Computed values

- Si in place of one W atom 1.5 Å below the W(100) surface: r²SCAN+rVV10 on rescaled rev-vdW-DF2 geometries (remark: the same calculation in rev-vdW-DF2 missed its lab check on pure metals) substitution energy of Si for W relative to bulk Si and bulk W 0.48 eV, E_seg (vs. equivalent site 4.6 Å deep, negative when this site is preferred) -0.43 eV
- Ga_Ta substitutional defect in amorphous Ta36Si14N50, avg. over sites: PBEsol on r²SCAN geometries (remark: not checked against measurements; a learned potential made the glass; only 1 site gave a value) substitutional energy with respect to bulk gallium and bulk tantalum 1.44 eV